Calculations on the reaction PH3 → PH2* + H* (with the H going to the surface's O, opening one of the surface's Si-O bonds) on dried amorphous SiO2, with strained, exposed Si and 1.4 free OH per nm² (1.45 nm² cell) with optB88-vdW//r2SCAN+rVV10 (remark: r2SCAN+rVV10 missed its lab check on barriers; one patch of a glass that a learned potential made; the slab has a lower form) yield an activation barrier (from the adsorbed state) of 0.93 eV and a transition-state energy (relative to the separated reactants) of 0.25 eV.

Calculations on the reaction F* + H* → HF(g) (recombinative desorption) at two bonded surface atoms (Si-F and Si-H) on otherwise H-covered Si(110) (1.25 nm² cell) with rev-vdW-DF2//r2SCAN+rVV10 (remark: r2SCAN+rVV10 missed its lab check on barriers) yield an activation barrier of 2.89 eV, a reverse barrier (from the adsorbed products) of 0.11 eV and an overall barrier (largest rise from any state to a later one, desorption included) of 3.01 eV.